DFT results

## CuNi$_5$Nb$_2$ (space group Pm, monoclinic)
r²SCAN results
bulk modulus B: 220 GPa

## AlB2-type lutetium diboride
r²SCAN results
bulk modulus B: 183 GPa

## CoNpC (space group P4$_2$/mmc, tetragonal)
r²SCAN results
bulk modulus B: 114 GPa

## SnZn$_2$S$_4$ (space group I-4, tetragonal)
r²SCAN results
bulk modulus B: 44 GPa

## Cd$_3$Ni$_2$Ge (space group Fd-3m, cubic)
r²SCAN results
bulk modulus B: 116 GPa

## Ac2TeSe (space group Fd-3m)
r2SCAN+rVV10 results
bulk modulus B: 63 GPa

## Mo2GaC MAX phase (space group P63/mmc)
r²SCAN results
bulk modulus B: 204 GPa

## SnSr$_4$NaSe$_4$ (space group P-4, tetragonal)
r²SCAN results
bulk modulus B: 37 GPa